Calculated properties

Crystal & Space group & System & Theory & Remark & Result \\
\hline
Pb5STeSe3 & Imm2 & - & GFN1-xTB (tight binding) & doubtful: the cell and its end members may not have kept one structure & energy of mixing from Pb5SSe4 and Pb5STe4 in the Immm structure 13.48 meV/atom \\
palladium silicide & P31m & arsenic replacing silicon (site 2 of 2), 1/9 substitution & GGA-PBEsol & - & substitution energy 0.82 eV \\
NaTl$_2$AlF$_6$ (sodium thallium aluminum fluoride) & Fm$\bar{3}$m & - & HSE & - & calculated widest gap near the Fermi level 5.680 eV; calculated gap between filled and empty levels 5.680 eV \\
HfTiPd2Cu2Al2 & P-4m2 & - & SCAN+rVV10 & - & volume 14.5 Å³/atom \\